First-principles data

cubic Si in Fd-3m, (111) cleavage through a layer of substitutional Sb on Si sites, Sb areal density 1.95 nm⁻², i.e. 1 per 4 in-plane primitive cells, uncharged cell, interlayer spacing 2.36 Å at the cut by r²SCAN+rVV10 on r²SCAN geometries (remark: not checked against measurements; may depend on the slab's thickness; less certain, as the guest may lift the face's reconstruction) => change in the relaxed work of separation per Sb atom (its segregation energy from the crystal to the new surface, negative if it embrittles) -1.93 eV, relative change in the relaxed work of separation (from the pure crystal's) -18.2 %, relaxed work of separation (both faces together) 2.70 J/m²